According to PBE, Ru₂PtNi [P2/m, No. 10] (at 6 gigapascals) has a density of states within about 0.2 eV of the Fermi level of 1.502 states/eV per atom and a mean Fermi velocity of 3.077 10⁵ m/s.

According to PBEsol, CrTiSiN [R3m, No. 160] (+1% (0001) biaxial strain) has a volume of 11.5 Å³ per atom.